4H-SiC (P6<sub>3</sub>mc), Ag in an interstitial position by r2SCAN with HSE06 band edges (remark: a lower state may be missing; such peaks were too low in GaN) => emission maximum assuming radiative electron capture by a center of charge +2 2.07 eV
rock-salt MgO, Hf-for-Mg substitution by r2SCAN with HSE06 band edges (remark: such peaks were too low in GaN) => E<sub>em</sub> (radiative h⁺ capture, initial charge +1) 4.38 eV
zinc-blende GaAs, Ru in an interstitial position by r2SCAN with HSE06 band edges (remark: a lower state may be missing; such peaks were too low in GaN) => emission maximum assuming radiative electron capture by a center of charge +1 0.60 eV
ordered PbZr<sub>0.5</sub>Ti<sub>0.5</sub>O<sub>3</sub> (R3m), Ga-for-Pb substitution, Wyckoff 3a site, 9-fold coordinated by O, mean neighbour distance 2.77 Å by r2SCAN with HSE06 band edges (remark: such peaks were too low in GaN; this method missed its lab check on levels) => E<sub>em</sub> (radiative h⁺ capture, initial charge -1) 0.77 eV
ordered Hf<sub>0.5</sub>Zr<sub>0.5</sub>O<sub>2</sub> (P-1), As-for-Zr substitution, atomically ordered alloy by r2SCAN with HSE06 band edges (remark: such peaks were too low in GaN; this method missed its lab check on levels) => emission maximum assuming radiative electron capture by a center of charge +1 0.90 eV
B-Ta<sub>2</sub>O<sub>5</sub>, Si in an interstitial position by r2SCAN with HSE06 band edges + a polaron self-interaction correction (remark: a lower state may be missing; an unsure finite-size correction; such peaks were too low in GaN) => E<sub>em</sub> (radiative h⁺ capture, initial charge +3) 2.78 eV
tetragonal perovskite TiPbO<sub>3</sub>, N-for-O substitution, substitutional on Wyckoff letter c (multiplicity 2), titanium coordination number 2, mean neighbour distance 1.97 Å by r2SCAN with HSE06 band edges (remark: such peaks were too low in GaN; this method missed its lab check on levels) => emission maximum assuming radiative electron capture by a center of charge 0 1.45 eV
B<sub>4</sub>C (Cm), Mo in an interstitial position by r2SCAN with HSE06 band edges (remark: a lower state may be missing; a charge may not be stable; such peaks were too low in GaN) => emission maximum assuming radiative electron capture by a center of charge +1 2.09 eV
ferroelectric orthorhombic ZrO<sub>2</sub>, F-for-O substitution, site 4a, local environment Zr: 3, O: 1, mean bond length at the site 2.23 Å by r2SCAN with HSE06 band edges + a polaron self-interaction correction (remark: such peaks were too low in GaN; this method missed its lab check on levels) => E<sub>em</sub> (radiative h⁺ capture, initial charge 0) 4.13 eV
h-BN, Ba-for-B substitution by r2SCAN+rVV10 with HSE06 band edges + a polaron self-interaction correction (remark: such peaks were too low in GaN; this method missed its lab check on levels) => emission maximum assuming radiative electron capture by a center of charge 0 2.12 eV
wurtzite ZnO, Mn in an interstitial position by r2SCAN with HSE06 band edges (remark: a lower state may be missing; an unsure finite-size correction; such peaks were too low in GaN) => emission maximum assuming radiative electron capture by a center of charge +3 0.84 eV
zinc-blende CdS (F-43m), Ru-for-Cd substitution by r2SCAN with HSE06 band edges (remark: such peaks were too low in GaN) => emission maximum assuming radiative electron capture by a center of charge +2 0.98 eV